Computed values

With r2SCAN, we obtain for Ni2HfSb in P63/mmc (species: O2) an exothermicity of the O2 uptake reaction of 9.63 eV per molecule and an O2 uptake by weight in the first reaction step of 5.1 %.

Calculations on Mo1 S24 Sc23 Se24 in P1 with r2SCAN yield a mean atomic volume of 21.4 A^3/atom.